Calculated properties

[HSE06 ΔSCF on r2SCAN+rVV10 geometries] amorphous HfO₂ surface at a coverage of 6.7 F atoms per nm², Cl atom (bonded to B, and to Hf of the surface; Cl-B 1.87 Å, Cl-surface Hf 3.00 Å) of intact adsorbed BCl3, coverage 0.84 per nm² (remark: not checked against measurements; one small patch, and a learned potential made the glass; the surface is metastable, as it has a lower form): core-level Cl 2p3/2 binding-energy shift (relative to Cl bonded to B in gaseous BCl3) = -2.06 eV
[rev-vdW-DF2] the reaction IrCp(CO)2* + O* → Ir(CO)2* + cyclo[CH(O)CHCHCHCH]* on Ir(111) precovered with 5.0 O per nm², 1.61 nm² cell (remark: the barrier may be too low, as DFT didn't follow the whole path; DFT didn't follow the whole path): Ir-C distance in the transition state (breaking bond) = 2.49 Å, C-O distance in the transition state (forming bond) = 1.44 Å, magnitude of the transition state's imaginary frequency (rigid slab) = 139 cm-1, net Bader charge on the adsorbate in the transition state = -0.28 e, zero-point correction to the forward barrier = 0.01 eV
[ωB97M-V/SMD//B3LYP-D4 with 12 explicit outer waters] aqueous-phase [Sr(C₄H₄O₆)(OH)(H₂O)₅]−, dodecahedral, singlet, ligand bound by 2 carboxyl O, protonated at alcohol O ×2; ligand, in any protonation state: L-tartrate: total intrinsic atomic orbital charge on the outer waters = -0.32 e
[LAK on r2SCAN geometries] amorphous In-Ga-Zn-O (In:Ga:Zn = 2:1:2), O atom (bonded to 3 In and 1 Zn at 2.09 to 2.49 Å), defect-free, quenched sample 6 (remark: such values missed their lab check; a learned potential made the glass): quadrupole coupling C_Q of ¹⁷O = 4.51 MHz
[HISS] Al on Si's site near the interface of nitrided SiO2 on the polar faces of 4H-SiC, 5.8 Å into the 4H-SiC from interface 1, the Si face, (0001), of 4H-SiC against nitrided SiO2 (remark: one site in one model; shallow levels aren't counted): stable charge with the Fermi level at the VBM of 4H-SiC = 0.00 e, stable charge with the Fermi level at the CBM of 4H-SiC = -1 e
[RPBE + harmonic transition-state theory on rescaled r2SCAN geometries and vibrations] Mo₃Al intermetallic (Pm3̄n, No. 223), migration of the B interstitial (remark: not checked against measurements; most of the impurity would be trapped at vacancies, so a measured diffusivity would be lower): log10 of the diffusivity in m²/s (100 °C) = -14.0, log10 of the diffusivity in m²/s (400 °C) = -10.7, log10 of the diffusivity in m²/s (800 °C) = -9.2, activation energy of diffusion (Arrhenius slope at 400 °C) = 0.54 eV, log10 of the diffusion prefactor D0 in m²/s (400 °C) = -6.7
[LAK ΔSCF on r2SCAN geometries] InGaZnO₄ quenched into the amorphous state at 270 K ps⁻¹, In atom (with a share of the trapped electrons; neighbours O at 2.11, 2.11 and 2.19 Å; nearest metal Ga at 2.62 Å; 1.33 Å from the defect) at an O vacancy with one H 2.7 Å away (charge -1; as H on metal; the missing O was bonded to 1 In, 1 Ga and 1 Zn; the metals nearest to the vacant site are In at 1.3 Å, Ga at 1.6 Å, Zn at 2.7 Å, In at 3.1 Å and Ga at 3.4 Å) (remark: not checked against measurements; a learned potential made the glass; metals trap two of the electrons, and in HSE06 such forms are almost never as stable as charge +1; without the cell's charged background, about 0.2 eV higher per unit of positive charge): core-level In 3d binding-energy shift (relative to its element's mean in the defect-free film) = -0.04 eV
[binary-encounter-Bethe (BEB) theory on G0W0 levels//ωB97X-D3(BJ)] gaseous RhMe(CO)2, name: dicarbonyl(methyl)rhodium (remark: not checked against measurements): peak total electron-impact ionization cross section = 16.1 Å², electron energy at the peak of the ionization cross section = 81 eV
[TASK] missing O atom near the interface of a GeO₂ film on Ge(111), 0.6 Å into the amorphous GeO2 from interface 1, at a site bonded to 2 Ge (remark: one site in one model; not converged with the cell's size; the same calculation in HSE06 missed its lab check): effective correlation energy U (charge +1) = -0.94 eV
[HSE06 on r2SCAN geometries] amorphous oxide of In and Zn in the atomic ratio 1:1, Zn atom (bonded to 4 O; 3.65 Å from the defect) at an O vacancy holding one H (charge -1; as H on metal; the missing O was bonded to 1 In and 2 Zn; nearest metals Zn at 1.7 Å, Zn at 1.9 Å, In at 2.1 Å, Zn at 3.3 Å and Zn at 3.5 Å) (remark: such values missed their lab check; a learned potential made the glass; it may ionize in a larger cell; metals trap two of the electrons, and in HSE06 such forms are almost never as stable as charge +1): quadrupole coupling C_Q of ⁶⁷Zn = 27.3 MHz
[transition-state theory on PBEsol with r2SCAN+rVV10's prefactor] single rhenium atom on the (110) face of copper (remark: the same calculation in r2SCAN+rVV10 missed its lab check on barriers; the adatom is metastable, as it's lower once it enters or rearranges the surface; functionals disagree on its spin; the prefactor is assumed, and may be tenfold off): rate per path of exchange with a surface atom (25 °C) = 1.3e+10 s⁻¹, rate per path of exchange with a surface atom (100 °C) = 3.9e+10 s⁻¹, rate per path of exchange with a surface atom (250 °C) = 1.4e+11 s⁻¹
[ωB97M-V/SMD//B3LYP-D4] splitting of the Nb–N bond of NbO(OH)₂-NHNbO(OH)₂ (a molecular model of the oxidised surface of niobium nitride) on reaction with H₃PO₄ in water, 3 further explicit waters, etchant at 1 mol/L, a path on which the metal first binds the new group (remark: this method missed its lab check; includes the metal's uptake of water; the metal may hold too few waters; forms with a further bridge, which can be much lower, were left out): electronic energy of the product complex relative to the separated reactants = -245.9 kJ/mol
[r2SCAN+rVV10] wurtzite GaN co-doped with Mg (16.7% of cation sites) and Hf (16.7% of cation sites), (0001) film at -2% biaxial strain, one quasi-random Ga32Mg8Hf8N48 cell, uniform polarization reversal through the layered hexagonal structure: mean travel of the anions relative to the cations = 1.317 Å, effective charge of an anion over its travel = -2.93 e
[transition-state theory with Eckart tunneling on ωB97M-V//ωB97X-D3(BJ)] the gas-phase protolysis Ta(CH3O)3(NH2)2 + NH3 → Ta(CH3O)2(NH2)3 + CH3OH (remark: this method missed its lab check on rates): log10 of the reaction probability per collision (100 °C, high-pressure limit) = -10.2, log10 of the reaction probability per collision (200 °C, high-pressure limit) = -9.0, log10 of the reaction probability per collision (300 °C, high-pressure limit) = -8.1, log10 of the reaction probability per collision (400 °C, high-pressure limit) = -7.5
[HISS] diamond cubic silicon, O–N complex (Oᵢ–Nᵢ), net spin 0 μB at charge +1 and 1 μB at charge 0 (remark: one charge is never the lowest (negative U); from an extrapolated curve; such values missed their lab check): relaxation energy (charge 0, from the geometry of charge +1) = 0.45 eV
[r2SCAN+rVV10] (0001)-oriented wurtzite Al₀.₆₇Sc₀.₃₃N between short-circuited titanium-terminated TiN(111) electrodes, 8 cation planes thick, ordered alloy with zigzag chains of the rarer cation, rock-salt TiN strained to fit the film, single domain, with Al in place of the metal of the electrode's first plane at its top interface, polarized toward the top interface, at the interface that the polarization points toward (remark: not checked against measurements; the electrode is strained by up to 5.6%): areal density of contacts from the film's Al to the electrode's Al = 3.6 per nm², shortest length of contacts from the film's Al to the electrode's Al = 2.74 Å, mean length of contacts from the film's Al to the electrode's Al = 2.74 Å, areal density of contacts from the film's Sc to the electrode's Al = 10.9 per nm², shortest length of contacts from the film's Sc to the electrode's Al = 3.08 Å, mean length of contacts from the film's Sc to the electrode's Al = 3.09 Å